SCAN gives Ba1 O6 Sr1 Zr2 (space group P4/mmm) a calculated band gap of 3.79 eV.
SCAN predicts that NbW4 (space group R-3m) has a calculated band gap of 0.00 eV.
PBEsol gives O3-NaCrO2 (remark: not the ground state) a lattice constant a of 2.986 Å, a lattice constant c of 15.78 Å, a density of 4.375 g/cm³ and a mean distance to the nearest neighbour of 2.093 Å. In the lab, it shows a = 2.96, c = 15.9 Å (CsCl2I type).
PBE0 gives ordered Si0.5Ge0.25Sn0.25 (space group Pmm2) (remark: doubtful: the step to a band edge, which was taken from another method's bands, may not hold here) a calculated band gap of 1.27 eV.
PET-OMat-S (machine-learned potential) predicts that PtWSe4 (space group P3m1) (remark: doubtful: it includes the strain energy of another functional's geometry) has an energy of formation of -0.27 eV per atom.
PBE+D3(BJ) gives As1 B1 Ga1 N1 (space group P-6m2) a volume of 15.9 Å³ per atom.
PBE predicts that NbTaAl6 (space group C2/m) has a density of states within about 0.2 eV of the Fermi level of 0.140 states/eV per atom.
revPBE gives ordered Ge0.25Si0.75O2 (space group P2/m) a hole mass (harmonic mean over directions) of 1.350 m_e.